Fe₂GaMn in Fm3̄m, (110) slab, 7.9 Å film; DFT-PBEsol (remark: not the ground state); surface energy 2.73 J/m2
Pb₃SSn₂Te₄ in R3m; DFT-PBEsol; volume 30.8 Å³/atom
SnGe8Si3 in Pm, neutral Ge vacancy (site 5 of 8), 24-atom cell, from the pure elements; TPSS (remark: doubtful: it includes the strain energy of another functional's geometry); formation energy 1.06 eV
Hf₃Si₂ in P4/mbm, Lu replacing Hf (LuHf) (4-fold site), 1 in 24; HSEsol; density of states within about 0.4 eV of the Fermi level 0.523 states/eV per atom
B₃Ga₄P₇ in Cm, neutral P vacancy (VP) (site 5 of 7), 42-atom cell, from the pure elements; DFT-r2SCAN; formation energy 3.05 eV
W2S2SeTe in P3m1, Po substituting for Te (site 1 of 2), 1 in 8; r2SCAN+rVV10; lattice constant a 3.287 Å; lattice constant c 26.28 Å; mean distance from the doped site to its 3 nearest neighbours 2.788 Å; change in volume per atom 0.237 %
In4AlP4Sb in Cm; DFT-r2SCAN; volume 26.4 Å³/atom
Al₃Zn in P4/mmm, (110) slab, 8.0 Å film; rMS-RPBEl; work function 4.38 eV
BaCa₃Pd₈ in P3m1, neutral Ca on the Pd site (CaPd) (site 1 of 4), 36-atom cell; r2SCAN+SOC; density of states within about 0.4 eV of the Fermi level 0.361 states/eV per atom
InPb₃Ru₂ in Fmmm; PET-OMAD-S (machine-learned potential); highest zone-centre vibration of the computed cell 191.9 cm⁻¹
Co₃Zn in P4/mmm; PET-OMat-S (machine-learned potential) (remark: without LO-TO splitting); highest zone-center phonon frequency 267 cm-1
rock-salt indium arsenide, Li replacing In (LiIn), 1 in 16; DFT-HSE06 (remark: doubtful); substitution energy -0.15 eV
Mg₂N₃Ta in C2/c, (110) slab, 14.9 Å film; HSEsol; electron affinity 2.02 eV
Ag₂GeSe₈SiSn₂ in C2; DFT-HSE06; formation energy -0.28 eV/atom
AgZn₄ in I4/mmm, neutral Ag vacancy (VAg), 25-atom cell; SOGGA; density of states within about 0.4 eV of the Fermi level 0.283 states/eV per atom
ilmenite NiTiO3 in R-3; BEEF-vdW; formation energy -2.14 eV/atom; vs experimental value: formation enthalpy = -1202.4 kJ/mol (298 K)